Task: estimate the PBEsol+DMFT result for Ca5Mn5O13 (space group P4/m) (remark: not the ground state).
Answer: largest lasting moment of a d shell in the paramagnet 3.806 μB and largest instantaneous moment of a d shell 3.910 μB

Task: estimate the PBEsol+DMFT result for Ag1 Cu2 O4 (space group #74) (under biaxial strain of -0.5% in the (010) plane).
Answer: largest lasting moment of a d shell in the paramagnet 0.265 μB, largest instantaneous moment of a d shell 0.847 μB and mass enhancement of the quasiparticles 1.723

Task: estimate the PBEsol+DMFT result for Co1 Ti1 (space group #221) (under biaxial strain of -1% in the (110) plane).
Answer: largest lasting moment of a d shell in the paramagnet 0.408 μB, largest instantaneous moment of a d shell 1.624 μB and mass enhancement of the quasiparticles 1.566

Task: estimate the PBEsol+DMFT result for Ti3NiS6 (space group R-3) (-0.8% biaxial strain in the (0001) plane).
Answer: largest lasting moment of a d shell in the paramagnet 0.311 μB, largest instantaneous moment of a d shell 1.504 μB and mass enhancement of the quasiparticles 1.439

Task: estimate the PBEsol+DMFT result for MnRu2Ga (space group R-3m).
Answer: largest lasting moment of a d shell in the paramagnet 2.838 μB and largest instantaneous moment of a d shell 3.164 μB

Task: estimate the PBEsol+DMFT result for Co4 Ir1 (space group #87).
Answer: largest lasting moment of a d shell in the paramagnet 0.491 μB, largest instantaneous moment of a d shell 1.559 μB and mass enhancement of the quasiparticles 1.781

Task: estimate the PBEsol+DMFT result for YNiS3 (space group Pnma).
Answer: largest lasting moment of a d shell in the paramagnet 0.163 μB, largest instantaneous moment of a d shell 1.088 μB and mass enhancement of the quasiparticles 1.242

Task: estimate the PBEsol+DMFT result for Cr2 Fe1 O8 Sr1 (space group #164) (uniaxial [11-20] strain of +1%).
Answer: largest lasting moment of a d shell in the paramagnet 4.577 μB and largest instantaneous moment of a d shell 4.625 μB

Q: What does PBEsol+DMFT give for Co2 Hg1 Rh1 Sc4 (space group #166)?
A: The largest lasting moment of a d shell in the paramagnet is 0.385 μB, the largest instantaneous moment of a d shell is 1.471 μB and the mass enhancement of the quasiparticles is 1.449.

Task: estimate the PBEsol+DMFT result for Ga1 Ni1 Ta1 (space group #63).
Answer: largest lasting moment of a d shell in the paramagnet 0.039 μB, largest instantaneous moment of a d shell 1.008 μB and mass enhancement of the quasiparticles 1.129

Q: What does PBEsol+DMFT give for V3Mn4Si (space group R-3m)?
A: The largest lasting moment of a d shell in the paramagnet is 0.328 μB, the largest instantaneous moment of a d shell is 1.899 μB and the mass enhancement of the quasiparticles is 1.376.

Q: What does PBEsol+DMFT give for MgMnSe2 (space group P4/mmm) (at 5 GPa) (remark: not the ground state)?
A: The largest lasting moment of a d shell in the paramagnet is 4.391 μB and the largest instantaneous moment of a d shell is 4.443 μB.

Task: estimate the PBEsol+DMFT result for Cr1 S1 (space group #194) (under biaxial strain of +1.2% in the (0001) plane).
Answer: largest lasting moment of a d shell in the paramagnet 2.947 μB and largest instantaneous moment of a d shell 3.289 μB

Task: estimate the PBEsol+DMFT result for CsCl-type CoSi (space group Pm-3m).
Answer: largest lasting moment of a d shell in the paramagnet 0.259 μB, largest instantaneous moment of a d shell 1.310 μB and mass enhancement of the quasiparticles 1.448

Task: estimate the PBEsol+DMFT result for Mg4Rh2PtAu (space group R-3m) (+1% biaxial strain in the (0001) plane).
Answer: largest lasting moment of a d shell in the paramagnet 0.027 μB, largest instantaneous moment of a d shell 0.962 μB and mass enhancement of the quasiparticles 1.046

Task: estimate the PBEsol+DMFT result for B2 TiPt.
Answer: largest lasting moment of a d shell in the paramagnet 0.265 μB, largest instantaneous moment of a d shell 1.611 μB and mass enhancement of the quasiparticles 1.203

Q: What does PBEsol+DMFT give for Fe1 In3 Ir4 (space group #123)?
A: The largest lasting moment of a d shell in the paramagnet is 2.863 μB and the largest instantaneous moment of a d shell is 3.014 μB.

Q: What does PBEsol+DMFT give for Cu1 La2 Ni1 Si4 (space group #38) (under biaxial strain of -2.4% in the (001) plane)?
A: The largest lasting moment of a d shell in the paramagnet is 0.011 μB, the largest instantaneous moment of a d shell is 0.979 μB and the mass enhancement of the quasiparticles is 1.043.

Q: What does PBEsol+DMFT give for D019 Fe3Ga (space group P63/mmc)?
A: The largest lasting moment of a d shell in the paramagnet is 1.481 μB, the largest instantaneous moment of a d shell is 2.189 μB and the mass enhancement of the quasiparticles is 3.796.

Task: estimate the PBEsol+DMFT result for CrFBr2 (space group Immm).
Answer: largest lasting moment of a d shell in the paramagnet 3.072 μB and largest instantaneous moment of a d shell 3.217 μB

Task: estimate the PBEsol+DMFT result for Mn3 Pt5 (space group #10) (under biaxial strain of +0.5% in the (001) plane).
Answer: largest lasting moment of a d shell in the paramagnet 3.851 μB and largest instantaneous moment of a d shell 3.970 μB

Task: estimate the PBEsol+DMFT result for Co1 Cr1 Fe6 (space group #139).
Answer: largest lasting moment of a d shell in the paramagnet 1.705 μB and largest instantaneous moment of a d shell 2.308 μB

Q: What does PBEsol+DMFT give for Co4 Mo3 Sn2 (space group #164)?
A: The largest lasting moment of a d shell in the paramagnet is 0.812 μB, the largest instantaneous moment of a d shell is 1.813 μB and the mass enhancement of the quasiparticles is 1.950.

Q: What does PBEsol+DMFT give for Ba1 O6 Rh1 W1 (space group #149)?
A: The largest lasting moment of a d shell in the paramagnet is 0.791 μB and the largest instantaneous moment of a d shell is 1.402 μB.